Calculated properties

| Compound | Space group | System | Method | Result |
|---|---|---|---|---|
| Cu4MgSc5 | P4/m | (130)-oriented surface | r²SCAN | work function φ 3.76 eV |
| BeMg11Si12SbAs23 | P1 | - | r2SCANh | theoretical VBM–CBM gap 1.91 eV |
| SnIn2Pd2Rh4Mn3 | Pmmn | (001)-oriented surface, slab: large | RPBE | E_ads(O) from RPBE 0.88 eV; energy of adsorption of CO (GGA-RPBE) -0.81 eV; ΔE(*O) − ΔE(*CO) (GGA-RPBE) 1.68 eV |
| Pd7AgO12 | P2/m | (001)-oriented surface | r²SCAN | surface energy σ 0.73 J/m^2 |
| lanthanum lutetium oxide (LaLuO3) | Pnma | - | r²SCAN | D_calc 8.17 g/cm^3; energy relative to competing phases -10 meV per atom; cohesion energy 7.11 eV per atom |
| Pb2Sc3N2 | P-3m1 | - | r2SCAN+rVV10 | net magnetization 0.00 μ_B/atom |
| Pb2TiZr2C2 | P-3m1 | - | r²SCAN | formation enthalpy -0.63 eV per atom |
| Zn7GeS12H12Cl4 | C2 | - | DD-r2SCANH with spin-orbit coupling | theoretical VBM–CBM gap 5.48 eV |
| Al4CrMo | F222 | - | r²SCAN | maximum local magnetic moment 2.98 μ_B; saturation magnetization 0.00 T; absolute value of the spin polarization at E_F 0.00 %; magnetic energy difference ΔE = E_other − E_FM (lowest-energy other order) -107 meV per magnetic atom |
| KNbTeO6 | Ima2 | - | GGA-PBEsol | net magnetization 0.00 μ_B/atom |
| PbLa2S4 | I-42d | - | r²SCAN | formation enthalpy -1.97 eV per atom |
| TcTi7La8Sb8O48 | P312 | - | r²SCAN | formation enthalpy -2.77 eV per atom |
| SnScBiO6 | P4_2nm | - | r2SCAN+rVV10 | cell volume per atom 12.5 Å^3/atom |
| K2PdSi5S12 | C2/m | - | HSE | theoretical VBM–CBM gap 2.60 eV |
| SnZnLiSbO6 | R3 | - | G0W0@r2SCAN | theoretical electronic energy gap E_g in the G0W0 approximation 4.04 eV |
| lithium orthotantalate (Li3TaO4) | I-43m | - | HSE | formation enthalpy -2.58 eV per atom |
| CdAcAsSe | Pmmn | - | r2SCAN+rVV10 | D_calc 7.15 g/cm^3; energy relative to competing phases 20 meV per atom; cohesion energy 4.09 eV per atom |
| SnZrNa2S4 | P2/c | (011)-oriented surface | r2SCAN+rVV10 | surface energy σ 0.47 J/m^2 |
| ZnMg2Cu3Cs3Te6 | Imm2 | - | r²SCAN | cell volume per atom 31.3 Å^3/atom |
| GaSnTaO6 | P42nm | - | r²SCAN | cell volume per atom 11.3 Å^3/atom |
| Ir3Os3Re | P6_3/m | (0001)-oriented surface | RPBE | E_ads(O) from RPBE -0.24 eV |
| Mn16O48BrCl15 | Pm | - | HSE06+D3 | cell volume per atom 17.8 Å^3/atom |
| ZrP2Se6 | R3 | - | optB86b-vdW | cell volume per atom 27.0 Å^3/atom |
| Hg2AgZr3 | Cmmm | - | r²SCAN | net magnetization 0.00 μ_B/atom |
| Sc3HfN | P3m1 | - | r²SCAN | maximum local magnetic moment 0.51 μ_B; saturation magnetization 0.00 T; absolute value of the spin polarization at E_F 0.00 %; magnetic energy difference ΔE = E_other − E_FM (lowest-energy other order) -6 meV per magnetic atom |
| RbLaO4C | P-6m2 | (0001)-oriented surface | GGA-PBEsol | surface energy σ 0.60 J/m^2 |
| Ga4BeLiSbAs4 | I-4 | - | HSEsol | cell volume per atom 20.8 Å^3/atom |
| niobium-germanium (Nb3Ge) | P4/mmm | - | r²SCAN | formation enthalpy -0.32 eV per atom |
| Fe2MnS4 | I-4 | start: r²SCAN | spin-polarised G0W0@r2SCAN | energy separation from the CBM up to the lowest empty d state in one-shot GW on r2SCAN 0.00 eV |
| Ga3CdAs3Te | P6_3mc | - | r²SCAN | D_calc 5.44 g/cm^3; energy relative to competing phases 85 meV per atom; cohesion energy 2.96 eV per atom |
| RhCu6La7O21 | R-3 | - | r²SCAN | cell volume per atom 11.7 Å^3/atom |
| TaSrCs2O3F3 | R3m | - | r²SCAN | D_calc 5.86 g/cm^3; energy relative to competing phases 34 meV per atom; cohesion energy 5.47 eV per atom |